{"compound": "BiMnO3 (bismuth manganite)", "space_group": "R3c, rhombohedral", "method": "r²SCAN", "formation enthalpy [eV/atom]": -1.67}
{"compound": "AsSCl", "space_group": "P21/c, monoclinic", "method": "HSE06+D3", "formation enthalpy [eV/atom]": -0.44}
{"compound": "LiRuGaAl", "space_group": "F-43m, cubic", "method": "PBE", "formation enthalpy [eV/atom]": -0.40}
{"compound": "GeTaS2", "space_group": "P63/mmc, hexagonal", "method": "optB86b-vdW", "formation enthalpy [eV/atom]": -0.79}